First-principles data

With r2SCAN+rVV10 on rev-vdW-DF2 geometries, we obtain for an ordered monolayer of the phosphonic acid C10H6F17O3P (R-PO(OH)2 → RPO3H* + ½ H2, R = 1H,1H,2H,2H-perfluorodecyl) on pristine Co(0001) (areal density 3.81 nm⁻², 2-molecule supercell) (remark: not checked against measurements; uncertain by about 0.2 μB) a FM slab spin moment difference, coated minus uncoated of 0.4 μB per molecule.
With r2SCAN+rVV10 on rev-vdW-DF2 geometries, we obtain for an ordered monolayer of the phosphonic acid C10H6F17O3P (R-PO(OH)2 → RPO3H* + ½ H2, R = 1H,1H,2H,2H-perfluorodecyl) on pristine Ni(111) (areal density 2.75 nm⁻², 1-molecule supercell) (remark: not checked against measurements; uncertain by about 0.2 μB) a FM slab spin moment difference, coated minus uncoated of 0.3 μB per molecule.